DFT results

When strontium diiodide in Pnnm, no. 58 is calculated with DFT-HSE06, the calculated direct band gap is 4.87 eV.